{"formula": "ordered Sn0.25Ge0.125Si0.625", "sg": "#111", "case": "neutral Si self-interstitial (Si_i), 32-atom supercell, referenced to the pure elements", "xc": "DFT (r2SCAN)", "energy of formation [eV]": 3.9}
{"formula": "ordered Ta0.25Nb0.75P", "sg": "#5", "case": "neutral P vacancy (V_P) (site 3 of 3), 32-atom supercell, referenced to the pure elements", "xc": "vdW-DF-C09", "remark": "doubtful: it includes the strain energy of another functional's geometry", "energy of formation [eV]": 4.8}
{"formula": "AsSbSTe2", "case": "neutral S-on-As antisite defect (S_As) in a sheet, +1.5% in-plane biaxial strain, 35-atom supercell, referenced to the pure elements", "xc": "SevenNet-l3i5+D3(BJ) (machine-learned potential)", "energy of formation [eV]": 0.3}
{"formula": "Sn2Ge5Si", "sg": "P3m1", "case": "neutral Ge vacancy (site 5 of 5), under -2.4% of biaxial strain in the (0001) plane, 32-atom cell, from the pure elements", "xc": "DFT-PBE", "remark": "doubtful", "energy of formation [eV]": 0.5}